DFT results

We ran r2SCAN+rVV10 on the removal of one surface atom as SiH4(g) on initially bare Si(100), with buckled dimers (p(2×2)), after adsorbing 5.1 H per nm² (1.18 nm² cell) (remark: not checked against measurements; an upper bound) and found that its removal energy at the easiest site found, with any ligands taken from the surface is 5.83 eV. When gaseous GeCl3(NEt2) (name: trichloro(diethylamino)germane) is calculated with binary-encounter-Bethe (BEB) theory on Hartree-Fock orbitals with an ωB97M-V threshold (remark: not checked against measurements), the σ$_{ion}$ (total, electron impact, 70 eV) is 23.8 Å², the σ$_{ion}$ (total, electron impact, 100 eV) is 23.1 Å², the σ$_{ion}$ (total, electron impact, 200 eV) is 18.2 Å², the σ$_{ion}$ (total, electron impact, 500 eV) is 10.6 Å² and the σ$_{ion}$ (total, electron impact, 1000 eV) is 6.39 Å². When the etch step (*O)3Si(OH) + HF(g) + H2O(g) → (*O)3SiF + H2O(g) + H2O(g) (HF replacing OH, with H2O as the proton's relay) on amorphous SiO2 with 4.1 OH per nm² (at a site where one Si atom starts bonded to O at 1.59, O at 1.61, O at 1.64, O at 1.65 Å, 1.45 nm² cell) is calculated with transition-state theory on r2SCAN+rVV10 (remark: this method missed its lab check on barriers; one patch of a glass that a learned potential made; one site of one small amorphous model; the surface is metastable, as it has a lower form), the log10 of the rate constant (s⁻¹) from the adsorbed state at 25 °C is -7.7, the log10 of the rate constant (s⁻¹) from the adsorbed state at 250 °C is 0.6 and the log10 of the rate constant (s⁻¹) from the adsorbed state at 600 °C is 5.0. When polar orthorhombic (Pca21) ZrO2 with Gd on 6.25% of the cation sites and compensating vacancies on 1.56% of the O sites ((001) film at -1% biaxial strain, one quasi-random Zr30Gd2O63 cell) is calculated with r2SCAN+rVV10, the mean Bader net atomic charge on gadolinium is 2.21 e, the mean Bader net atomic charge on zirconium is 2.68 e and the mean Bader net atomic charge on oxygen is -1.35 e. We ran HISS on a $\mathrm{Sr_{Hf}}$ center in monoclinic hafnium(IV) oxide (N↑ − N↓ equivalent to 0 μB at q = 0 and 1 μB at q = -1, higher-lying local minimum at q = 0) (remark: one charge is never the lowest (negative U); the host also self-traps holes; such values missed their lab check) and found that its E$_{opt}$ (vertical), hole photoionization to the valence band from charge 0 is 6.46 eV. We ran r2SCAN with semicore states on an In atom (bonded to 5 O at 2.08 to 2.24 Å) in amorphous In-Ga-Zn-O (In:Ga:Zn = 1:3:2) (defect-free quenched configuration #2) (remark: such values missed their lab check, which had only other elements; a learned potential made the glass) and found that its ¹¹⁵In C_Q is 370 MHz. We ran B3LYP-D4/C-PCM with no outer waters on [NiF$_3$(H$_2$O)$_3$] (solvent: water) (octahedral, S = 1/2) and found that its internuclear distance between the most positively charged H and the O bonded to it is 0.975 Å, its ZPE is 213.1 kJ mol⁻¹ and its nickel coordination number (CN) is 6. We ran harmonic transition-state theory on optB88-vdW//rev-vdW-DF2 on *SiIOCH$_3$ → *CH$_3$O + *SiI on the Si-terminated (10-12) facet of NbSi$_2$ (remark: the same calculation in rev-vdW-DF2 missed its lab check on barriers; the surface itself rearranges; the barrier may be too low, as DFT didn't follow the whole path) and found that its 200 °C forward rate constant, log10(k/s⁻¹) is 11.6, its 300 °C forward rate constant, log10(k/s⁻¹) is 11.8 and its 400 °C forward rate constant, log10(k/s⁻¹) is 11.9. We ran r2SCAN+rVV10 on one Ne atom in organosilicate glass (SiCOH) with two methyl groups to three Si (modelled as Si27C18O45H54) (at one cell's lowest site, centred 2.35 Å from the nearest atom of the undisturbed glass, closest contact Ne to H 2.49 Å, at rest) (remark: the glass is a bond-switching model) and found that its Ne Bader charge is -0.02 e, its maximum host-atom displacement is 0.15 Å and its glass strain energy is 0.01 eV. We ran transition-state theory on rev-vdW-DF2//r2SCAN+rVV10 on the reaction SiMe(NMe2)3 → SiMe(NMe2)2* + NMe2* (SiMe(NMe2)3 = tris(dimethylamino)(methyl)silane) on bare Mo(110) (1.12 nm² cell, gas at 10 Pa) (remark: this method missed its lab check on sticking probabilities; the saddle may be that of another motion) and found that its log10(net TOF / s⁻¹) at 150 °C, without competing reactions is 4.3, its log10(net TOF / s⁻¹) at 250 °C, without competing reactions is 4.2, its log10(net TOF / s⁻¹) at 350 °C, without competing reactions is 4.2 and its log10(net TOF / s⁻¹) at 450 °C, without competing reactions is 4.0. We ran r2SCAN with a full core hole on an O atom (neighbours Zn at 1.99 Å (which has 4 O), In at 2.01 Å (5 O), In at 2.18 Å (6 O); 3.32 Å from the defect) at an O vacancy (charge 0; the missing O was bonded to 1 In and 3 Zn; nearest metals Zn at 1.6 Å, In at 1.7 Å, Zn at 1.8 Å, Zn at 2.8 Å and Zn at 3.3 Å) in InGaZnO$_4$ (amorphous) (spectral broadening 1 eV, measured ZnO peak used as the energy calibration standard) (remark: such values missed their lab check; a learned potential made the glass; includes a lasting rearrangement of the glass) and found that its O K-edge onset energy (σ = 0.25 Mb) is 530.93 eV, its center of gravity of the O K-edge absorption from 528 to 548 eV is 538.34 eV, its 1st peak energy in O K-XANES (of 4 peaks) is 532.7 eV, its absorption peak position E$_{peak}$ at the O K edge (peak 2 of 4) is 535.2 eV, its O K-edge XANES peak position (peak 3 of 4) is 537.3 eV and its location of the 4th of 4 maxima in the O K-edge absorption cross-section is 539.4 eV. When the etch step (*Ge)2(*GeH)GeH + H2O(g) + H2O(g) → (*Ge)2GeH(OH) + *GeH2 + H2O(g) (H2O breaking the Ge-Ge dimer bond, with a second H2O as the proton's relay) on H-terminated Ge(100)-(2×1) (one H per dimer atom) (cell area 1.28 nm²) is calculated with rev-vdW-DF2//r2SCAN+rVV10 (remark: r2SCAN+rVV10 missed its lab check on barriers), the E$_{act}$ (adsorbed reactants → TS) is 1.01 eV, the ΔE‡ measured from the separated reactants is 0.48 eV, the reverse barrier from the adsorbed products is 0.73 eV and the overall E$_a$ (max. rise from any state to a later one, incl. desorption) is 1.01 eV. When the reaction C2H2* → 2 CH* on N-terminated ε-TaN(10-11) is calculated with optB88-vdW//rev-vdW-DF2 (remark: the same calculation in rev-vdW-DF2 missed its lab check; a much lower path may exist), the E$_a$ from the adsorbed reactant is 2.28 eV and the transition-state energy relative to the gas-phase reactant is -1.31 eV. When the reaction Ru(tmm)(CO)3 → Ru(tmm)(CO)2* + CO (Ru(tmm)(CO)3 = tricarbonyl(trimethylenemethane)ruthenium) at a full inhibitor layer of methanesulfonic acid (bound by MeSO3H + NH2* → CH3SO3* + NH3; 3.4 per nm²), less one molecule per cell, on amorphous Si$_3$N$_4$ with 4.3×10¹⁴ cm⁻² NH$_2$ and 4.3×10¹⁴ cm⁻² NH (surface cell area 1.16 nm²) is calculated with ωB97M-V//r2SCAN+rVV10 (remark: not checked against measurements; an unconfirmed saddle; its edge-sharing tetrahedra may be unusually reactive; one patch of a glass that a learned potential made; the slab has a lower form), the transition-state energy referenced to the reactants at infinite separation is 1.05 eV, the surface reaction barrier starting from the adsorbed state is 1.76 eV and the ΔE$_{TS}$ = E$_{TS}$(with inhibitor) − E$_{TS}$(without inhibitor), best site on each surface is 0.20 eV. When Li$_2$RhGa [F-43m] is calculated with r2SCAN + Boltzmann transport (remark: this method missed its lab check), the ρ$_{ph}$(295 K) is 8.14 uOhm cm, the ρ$_{ph}$(373 K) is 10.6 uOhm cm and the ρ$_{ph}$(673 K) is 19.8 uOhm cm. When the isolated neutral He–Re diatomic system (most stable electronic state found within the spin-unrestricted approach) is calculated with scalar-relativistic r2SCAN, the excess of α over β electrons at an interatomic distance of 0.8 Å is 1, the excess of α over β electrons at an interatomic distance of 0.9 Å is 1, the excess of α over β electrons at an interatomic distance of 1 Å is 3, the excess of α over β electrons at an interatomic distance of 1.1 Å is 3, the excess of α over β electrons at an interatomic distance of 1.2 Å is 3 and the excess of α over β electrons at an interatomic distance of 1.3 Å is 3. We ran optB88-vdW//rev-vdW-DF2 on the reaction Ru(C6H6)(chd)* → Ru(cyclo[CH2CHCHCHCHCH])(C6H6)* + H* on Ru(0001) (chd: 1,3-cyclohexadiene) (remark: the same calculation in rev-vdW-DF2 missed its lab check) and found that its E$_a$ from the adsorbed reactant is 1.15 eV and its transition-state energy relative to the gas-phase reactant is -0.51 eV. We ran r²SCAN on polar orthorhombic (Pca21) Hf0.5Zr0.5O2 with In on 18.8% of the cation sites and compensating vacancies on 4.69% of the O sites (stress-free, one quasi-random Hf13Zr13In6O61 cell, uniform polarization reversal with the polar and spacer layers swapping roles) (remark: the same calculation in r2SCAN+rVV10 missed its lab check; the polar phase is strongly distorted; a more distorted form of the stress-free polar phase is lower; real films switch at far lower fields) and found that its theoretical intrinsic coercivity from the steepest slope of the polarization-reversal path, forward is 10.9 MV/cm and its homogeneous-switching coercive field from the path's steepest slope, backward is 7.2 MV/cm. When an interlayer of oxygen (27.8 atoms/nm²) sandwiched between Si-terminated (111) surfaces of fluorite-structure CoSi$_2$ (stacking from bottom to top, close-packed rows parallel, leads aligned) is calculated with r²SCAN (remark: an idealized interface; a lower structure may exist), the mean net atomic charge of interlayer O (Bader analysis) is -1.68 e, the nearest-neighbor O-Si distance (shortest) is 1.60 Å and the nearest-neighbor O-Co distance (shortest) is 2.18 Å. We ran ωB97M-V/SMD//B3LYP-D4 with 12 explicit outer waters on [Pd(C$_2$H$_3$N$_3$)(OH)(H$_2$O)$_2$]+ in water (square planar, singlet, ligand bound by 1 ring N, protonated at ring N; ligand, in any protonation state: 1,2,4-triazole) and found that its total outer-water charge (IAO) is 0.15 e. When Si (Fd-3m) with Sn on 1.56% of the Si sites (7.7×10²⁰ cm⁻³) (periodic array of neutral dopants, at the undoped r2SCAN lattice, no spin-orbit coupling) is calculated with r²SCAN (remark: the same calculation in HSE06 missed its lab check), the calculated change in the gap between the host-like VBM and CBM on doping is -0.037 eV. We ran ωB97M-V/C-PCM//B3LYP-D4 on H$_3$O⁺-assisted cleavage of the Si–O bond by HF in water for the Si(OH)$_3$-OSiH$_3$ cluster model of SiO$_2$ (microsolvated by 3 additional H2O, c(preassociated etchant) = 1 mol/L, associative path) (remark: this method missed its lab check; the change with temperature is unreliable) and found that its log10 of the pseudo-first-order Eyring rate constant per bond in s⁻¹ at 80 °C and 1 mol/L preassociated etchant is 0.3. We ran ωB97M-V//ωB97X-D3(BJ) on the gas-phase reaction CH3CH2SH + cyclo[CH2SiH2CH2SiH2] → CH3CH2SSiH2CH2SiH2CH3 (second reactant: a molecular model of a carbosilane ring of two Si; surface modeled: a low-k organosilicate) (remark: not checked against measurements) and found that its ΔH$_r$(T = 298 K) is -136.2 kJ mol⁻¹, its reaction Gibbs energy Δ$_r$G at 100 °C and 1 bar is -77.4 kJ mol⁻¹, its reaction Gibbs energy Δ$_r$G at 200 °C and 1 bar is -60.7 kJ mol⁻¹, its reaction Gibbs energy Δ$_r$G at 300 °C and 1 bar is -43.9 kJ mol⁻¹ and its reaction Gibbs energy Δ$_r$G at 400 °C and 1 bar is -27.0 kJ mol⁻¹. We ran r2SCAN+rVV10 on a CaTiO$_3$-based perovskite alloy with 2 La on the Ca sublattice and 2 Ga on the Ti sublattice per 8 formula units (one quasi-random cell, stress-free, space group Pm) (remark: not checked against measurements) and found that its O contribution to the valence band maximum is 0.94 and its Ti-projected weight of the conduction band edge is 0.94. We ran vdW-DF2 on N,N'-diisopropyl-N'',N''-dimethylguanidine adsorbed on bare Cu(111) (coverage 0.67 per nm², intact) and found that its minimum N-Cu distance between adsorbate N and surface Cu is 2.13 Å. We ran dielectric-dependent range-separated hybrid r2SCAN on NO-for-S substitution in a suspended 2H-MoS$_2$ monolayer (remark: the same atoms are lower as another defect; such values missed their lab check) and found that its (+/0) defect level above the top of the valence band is 0.21 eV, its (+/0) defect level below the bottom of the conduction band is 2.55 eV, its Fermi-level position of the +1/0 charge-state transition, with the vacuum level as zero is -6.45 eV, its (0/−) defect level above the top of the valence band is 1.47 eV, its (0/−) defect level below the bottom of the conduction band is 1.28 eV and its Fermi-level position of the 0/-1 charge-state transition, with the vacuum level as zero is -5.19 eV. When interstitial C next to interstitial H in C [Fd-3m] (charge +1, Cs symmetry, atom: the defect's H, with 1 C as neighbours) is calculated with r²SCAN, the largest principal self-force constant with all other atoms frozen is 50.3 eV/Å², the middle eigenvalue of the on-site force-constant matrix with all other atoms held fixed is 12.1 eV/Å², the lowest eigenvalue of the single-atom Hessian (all other atoms frozen) is 10.5 eV/Å² and the H − D isotopic difference in harmonic zero-point vibrational energy (ZPVE) is 128 meV. When a $\mathrm{W_{i}}$ center in 4H-carborundum (total magnetic moment 1 μB for q = +1 and 0 μB for q = 0) is calculated with HISS (remark: such values missed their lab check), the E$_{rel}$ (q = +1, from the q = 0 geometry) is 0.48 eV, the Huang-Rhys parameter for charge state +1, from the relaxed geometry of charge state 0 is 12, the ħΩ (charge +1, +1/0 configuration coordinate) is 36 meV, the E$_{rel}$ (q = 0, from the q = +1 geometry) is 0.44 eV, the Huang-Rhys parameter for charge state 0, from the relaxed geometry of charge state +1 is 9.5 and the ħΩ (charge 0, +1/0 configuration coordinate) is 40 meV. When ScPtGa [Pnma] (r2SCAN-relaxed structure, b < a < c) is calculated with r2SCAN+SOC + Boltzmann transport with a constant mean free path (remark: not checked against measurements), the transverse orbital magnetoresistance ratio averaged over three axes for field times mean free path of 100 T nm is 2.3 %, the transverse orbital magnetoresistance ratio averaged over three axes for field times mean free path of 1000 T nm is 54 %, the orbital Δρ$_∥$/ρ$_0$ averaged over three axes at Bℓ = 100 T·nm is 0.74 % and the orbital Δρ$_∥$/ρ$_0$ averaged over three axes at Bℓ = 1000 T·nm is 13 %. When the reaction (Cp)* → CHCHCHCHCH* on Si-terminated C49-TiSi2(021) (axes a < c < b) is calculated with RPBE//rev-vdW-DF2, the E$_a$ from the adsorbed reactant is 1.16 eV. When Pd$_2$As [Cmc2$_1$] (DFT-r2SCAN optimised structure, a$_0$ < c$_0$ < b$_0$) is calculated with r2SCAN + Boltzmann transport with a constant mean free path (remark: not checked against measurements), the transverse orbital magnetoresistance ratio averaged over three axes for field times mean free path of 100 T nm is 2.4 %, the transverse orbital magnetoresistance ratio averaged over three axes for field times mean free path of 1000 T nm is 79 %, the orbital Δρ$_∥$/ρ$_0$ averaged over three axes at Bℓ = 100 T·nm is 1.1 % and the orbital Δρ$_∥$/ρ$_0$ averaged over three axes at Bℓ = 1000 T·nm is 21 %. We ran r2SCAN-D4/SMD//B3LYP-D4 with 12 explicit outer waters on the complexation reaction [Ru(H$_2$O)$_6$]³⁺ + C$_{10}$H$_8$N$_2$ = [Ru(C$_{10}$H$_8$N$_2$)(H$_2$O)$_4$]³⁺ + 2 H$_2$O in water (ligand, in any protonation state: 2,2′-bipyridine) (remark: the same calculation in ωB97M-V/SMD missed its lab check; the method's mean absolute error on like measurements is 1.9 log units) and found that its log stability constant (log₁₀ K) at 25 °C is 20.9.